First-principles data

| Crystal | Symmetry | Case | Method | Remark | Theoretical minimum direct energy gap [eV] |
|---|---|---|---|---|---|
| (010)-oriented HfGeO4 surface | P21212, #18 | 10.0 Å thick film | sX-LDA | - | 4.511 |
| (010)-oriented Cu2GeS2Se surface | Imm2, #44 | 5.6 Å thick film | HSE06 | - | 1.233 |
| BaAgAsTe3 | P21/m, #11 | - | TM | doubtful: the gap is so narrow that the bands may be crossed or inverted | 0.272 |
| (110)-oriented SbPS4 surface | C2221, #20 | 5.4 Å thick film | r²SCAN | - | 2.629 |